First-principles data

## wurtzite AlN, Co substituting for Al, charge state -1, 3 unpaired electrons, free-carrier scattering neglected, defect concentration 1 × 10²⁰ cm⁻³, directionally averaged
r2SCAN + T-matrix and Boltzmann transport results
remark: this method missed its lab check on dopants that give free carriers; leaves out scattering by the defect's spin or reorientation
lattice thermal conductivity at room temperature with defect scattering from the mass difference only: 219 W m⁻¹ K⁻¹

## InGaZnO4 in the amorphous state, Ga atom (bonded to 5 O; 3.66 Å from the defect) at an O vacancy (charge +2; the missing O was bonded to 1 In, 1 Ga and 1 Zn; nearest metals In at 2.1 Å, Zn at 2.2 Å, Ga at 2.4 Å, Zn at 2.9 Å and Zn at 3.0 Å)
r²SCAN results
remark: not checked against measurements; a learned potential made the glass; without the cell's charged background, about 0.2 eV higher per unit of positive charge; with the core hole its sign may differ
initial-state gallium 1s core-electron binding energy minus its mean value in the film without defects: -0.18 eV
initial-state Ga 1s core-level shift (CLS) from the same atom's binding energy in the pristine structure: -0.10 eV

## cleavage of the RuI–CO bond in gas-phase RuI(CO)
B2GP-PLYP-D3(BJ)//ωB97X-D3(BJ) results
remark: not checked against measurements; a ground state's spin is unsure
BDE at 0 K: 1.95 eV

## atomic N adsorbed on fluorinated rutile TiO2(110), with 5.2 terminal F and 5.2 bridging F per nm², surface coverage 0.87 /nm²
ωB97M-V//r2SCAN+rVV10 results
remark: not checked against measurements; depends on the slab's thickness; the surface is metastable, as it has a lower form
E_slab+ads − E_slab − E_ads,free: -0.18 eV
adsorption energy relative to ½ N2: 4.83 eV

## the gas-phase dissociative electron attachment e⁻ + SiCl3(NSi2H6) → SiCl2(NSi2H6) + Cl⁻
CCSD(T)//ωB97X-D3(BJ) results
remark: not checked against measurements
0 K thermochemical limit for the reaction: 1.26 eV

## c-Si, Te on a lattice site, charge +1, spin 1/2, about Td symmetry, nucleus: Si with 4 Si at 2.36 Å, 4.26 Å from the atom with the most spin, mean of 12 alike
DD-PBE0 on HSE06 geometries results
remark: probably depends on the cell's size; sensitive to the k-mesh; rough, as it's sensitive to the k-mesh; the isotropic part lacks core polarization
isotropic ²⁹Si hyperfine parameter A_iso: -5.48 MHz
²⁹Si anisotropic hyperfine parameter b (with A∥ = a + 2b): -0.07 MHz

## gas-phase dissociative electron attachment e⁻ + MoCl4(OMe) → MoCl4⁻ + OCH3
r2SCAN-D4//ωB97X-D3(BJ) results
remark: not checked against measurements
0 K thermochemical limit for the reaction: -0.23 eV

## CoSi2 [Fm-3m], freestanding nanowire (growth direction [110], diameter 0.87 nm), Co6Si12 per period, 18 atoms in total
PBEsol on rescaled r2SCAN geometries results
remark: not checked against measurements
formation energy per atom relative to the parent bulk crystal at 0 K: 0.828 eV atom⁻¹
excess energy normalized by the nominal surface area at 0 K: 2.32 J m⁻²

## gaseous NO3, name: the neutral radical of the nitrato ligand
binary-encounter-Bethe (BEB) theory on Hartree-Fock orbitals with an ωB97M-V threshold results
remark: its ionization threshold is unsure
total electron-impact ionization cross section at the peak: 4.82 Å²

## ZrN [Fm-3m], randomly distributed substitutional H on N sites, N-site fraction 24%, overall site fraction 12.0/100
GGA-PBEsol results
root mean square deviation (RMSD) of atomic positions from the lattice sites: 0.04 Å
largest principal strain against the perfect crystal at equal volume (in any cell, uncertain by up to 2 points): 0.2 %

## HfF4 adsorbed on α-cristobalite SiO2(101) with 4.9 single silanols per nm², coverage 0.61 per nm², intact
rev-vdW-DF2//r2SCAN+rVV10 results
remark: the same calculation in r2SCAN+rVV10 missed its lab check
E_slab+ads − E_slab − E_ads,free: -1.34 eV

## clean Mo(110), bis(ethylcyclopentadienyl)ruthenium adsorbed on a full inhibitor layer of acetylacetone (enol) (bound by Hacac → C5H7O2* + ½ H2; 3.3 per nm²), A = 1.54 nm² per cell
transition-state theory on rev-vdW-DF2//r2SCAN+rVV10 results
remark: not checked against measurements; with estimated vibrations
log10[k_des,mol (s⁻¹)] at 150 °C: 12.7

## the reaction SiF3I* → SiF2I* + F* on Co/Si-terminated CoSi(100)
harmonic transition-state theory on optB88-vdW//rev-vdW-DF2 results
remark: the same calculation in rev-vdW-DF2 missed its lab check on barriers; the path may rise further; only an estimate, as no saddle converged
base-10 logarithm of the forward reaction rate constant in s⁻¹ at 200 °C: 4.5
base-10 logarithm of the forward reaction rate constant in s⁻¹ at 300 °C: 5.8
base-10 logarithm of the forward reaction rate constant in s⁻¹ at 400 °C: 6.8
log10 kb (s⁻¹ per site, unit coverages) at 300 °C: -2.4
log10 of the probability of reaction per surface impingement from the gas at 300 °C: -3.9

## lutetium-doped wurtzite GaN (8.33% of cation sites), Ga44Lu4N48 SQS (one configuration), (0001) film strained biaxially by +2%, homogeneous +P to -P or reverse switching through the layered hexagonal structure
GGA-PBEsol results
remark: not checked against measurements
energy barrier for polarization reversal: 396.9 meV per formula unit
energy of the switched state relative to the initial state, with the dopant sites unchanged: 0.1 meV per formula unit
spontaneous polarization Ps (half the switched charge along c): 120.5 μC/cm²

## the gas-phase reaction SnF4 + NH3 → SnF3(NH2) + HF
CCSD(T)//PBE0-D3(BJ) results
remark: not checked against measurements
reaction enthalpy at 298 K: 15.8 kJ mol⁻¹

## interstitial F in amorphous In-Ga-Zn oxide (In:Ga:Zn = 4:1:1), at a site where it rests at charge -1 as a fluoride ion, with F bonded to Zn at 2.00 Å, Ga at 2.04 Å, Fermi level at the conduction band minimum, against ½F2
HSE06 (relaxed in HSE06) results
remark: a learned potential made the glass; not checked against measurements; one site in one model
E_f (q = -1): -2.80 eV